formula, symmetry, case, method, remark, result
TaNb4CN4, I4mm, -, PBEsol, -, elastic modulus C33 623.7 GPa; elastic modulus C44 104.7 GPa; VRH Poisson's ratio 0.291; isotropic aggregate V_P 7.449 km s⁻¹; transverse elastic wave velocity in the polycrystal 4.044 km s⁻¹; elastic Debye temperature θ_D 610.8 K
Ca2IrB, R3m, "V_Ir× center, 28-site supercell, all Δμ = 0 relative to the elemental phases", WC, doubtful: it includes the strain energy of another functional's geometry, energy of formation 2.27 eV
NbWRuCo5, Pmm2, -, r2SCAN, -, density of states within about 0.4 eV of the Fermi energy 0.798 states/eV per atom
MgLa2, Cmcm, "(001) surface, 14.3 Å film", PBEsol+D3(BJ), "doubtful: the cells may differ in a second way, such as a distortion that only some of them made, so their differences needn't come from the stated change", workfunction 3.10 eV